Task: estimate the DFT (PBEsol) result for La2AlGaO6 (space group R-3).
Answer: energy of formation -3.08 eV per atom

Task: estimate the HSE06 hybrid DFT result for the Nb-W compound Nb7W (space group I4/mmm) (remark: doubtful: it includes the strain energy of another functional's geometry).
Answer: energy of formation 0.00 eV per atom

Q: What does PET-MAD-S 1.6 (machine-learned potential) give for LiAgGa2Se3Te (space group P1)?
A: The energy of formation is -0.74 eV per atom.

Task: estimate the r2SCAN meta-GGA result for the V-Ni-Ga compound VNiGa2 (space group P4/mmm).
Answer: energy of formation -0.31 eV per atom

Q: What does DFT (PBEsol) give for La2Ge2Se (space group R-3m)?
A: The energy of formation is -1.26 eV per atom.

Task: estimate the HSE06 hybrid DFT result for ScVB4 (space group P6/mmm) (remark: doubtful: it includes the strain energy of another functional's geometry).
Answer: energy of formation -0.91 eV per atom

Task: estimate the HSE06 hybrid DFT result for In3B2AsSb4 (space group R3m).
Answer: energy of formation 0.23 eV per atom

Q: What does HSE06 hybrid DFT give for Cd4SSe2Te (space group R3m)?
A: The energy of formation is -0.70 eV per atom.

Q: What does DFT-LDA give for TiNbGaC (space group P-3m1)?
A: The energy of formation is -0.74 eV per atom.

Task: estimate the DFT-LDA result for the strontium scandium arsenide SrScAs (space group P4/nmm).
Answer: energy of formation -0.96 eV per atom

Q: What does MACE-MPA-0 (machine-learned potential) give for the Mo-Ru compound MoRu2 (space group Cmcm)?
A: The energy of formation is -0.01 eV per atom.

Task: estimate the SG4 result for the lead magnesium tin telluride Pb3MgSnTe5 (space group R3m).
Answer: energy of formation -0.42 eV per atom

Task: estimate the DFT (PBEsol) result for CsKSe (space group P4/nmm).
Answer: energy of formation -1.09 eV per atom

Q: What does r2SCAN-L give for LaPd2Au4 (space group I4/mmm) (remark: doubtful: it includes the strain energy of another functional's geometry)?
A: The energy of formation is -0.53 eV per atom.

Q: What does optB88-vdW give for the strontium calcium sulfide SrCaS6 (space group P-4)?
A: The energy of formation is -1.22 eV per atom.

Q: What does DFT (PBEsol) give for the lead oxide PbO2 (space group I4/m)?
A: The energy of formation is -0.83 eV per atom.
As measured, PbO2 (plattnerite, P42/mnm) has a formation enthalpy of -277.4 kJ/mol, or -0.9584 eV/atom (298.15 K).